Calculated properties

## the reaction CH2NH2* → CHNH2* + H* on Rh(111)
harmonic transition-state theory on r2SCAN+rVV10//rev-vdW-DF2 results
remark: the same calculation in rev-vdW-DF2 missed its lab check on barriers; the slab's lower magnetic state isn't used
log10 of the forward rate constant in s⁻¹ at 200 °C: 9.3
log10 of the forward rate constant in s⁻¹ at 300 °C: 9.9
log10 of the forward rate constant in s⁻¹ at 400 °C: 10.3
log10(k_rev/s⁻¹) at 300 °C, per site at unit coverages: 7.5

## BH2OH* dissociation to BHOH* + H* at the (111) surface of molybdenum
harmonic transition-state theory on rev-vdW-DF2 results
remark: this method missed its lab check on barriers
log10 of the forward rate constant in s⁻¹ at 200 °C: 12.0
log10 of the forward rate constant in s⁻¹ at 300 °C: 12.2
log10 of the forward rate constant in s⁻¹ at 400 °C: 12.4
log10(k_rev/s⁻¹) at 300 °C, per site at unit coverages: 9.4
log10 of the reaction probability per gas-surface collision at 300 °C: 0.0

## SiClF_ads → SiF_ads + Cl_ads on silicon-terminated NiSi2(111)
harmonic transition-state theory on optB88-vdW//rev-vdW-DF2 results
remark: the same calculation in rev-vdW-DF2 missed its lab check on barriers
log10 of the forward rate constant in s⁻¹ at 200 °C: 9.5
log10 of the forward rate constant in s⁻¹ at 300 °C: 10.1
log10 of the forward rate constant in s⁻¹ at 400 °C: 10.4
log10(k_rev/s⁻¹) at 300 °C, per site at unit coverages: 8.9

## ZnF* + * → Zn* + F* on Ir(111), with * a surface site
harmonic transition-state theory on rev-vdW-DF2 results
remark: this method missed its lab check on barriers
log10 of the forward rate constant in s⁻¹ at 200 °C: 3.1
log10 of the forward rate constant in s⁻¹ at 300 °C: 4.5
log10 of the forward rate constant in s⁻¹ at 400 °C: 5.6
log10(k_rev/s⁻¹) at 300 °C, per site at unit coverages: 11.9

## the reaction HCOO* → CO2* + H* on Ru(10-11)
harmonic transition-state theory on r2SCAN+rVV10//rev-vdW-DF2 results
remark: the same calculation in rev-vdW-DF2 missed its lab check on barriers
log10 of the forward rate constant in s⁻¹ at 200 °C: 8.9
log10 of the forward rate constant in s⁻¹ at 300 °C: 9.5
log10 of the forward rate constant in s⁻¹ at 400 °C: 10.0
log10(k_rev/s⁻¹) at 300 °C, per site at unit coverages: 6.6

## the reaction CH3CH2CH2CH3* → CH3CH2CH2CH2* + H* on Si-terminated hexagonal MoSi2(10-11)
harmonic transition-state theory on RPBE//rev-vdW-DF2 results
remark: the reactant is unbound in this method, so this means little
log10 of the forward rate constant in s⁻¹ at 200 °C: -5.0
log10 of the forward rate constant in s⁻¹ at 300 °C: -2.1
log10 of the forward rate constant in s⁻¹ at 400 °C: 0.0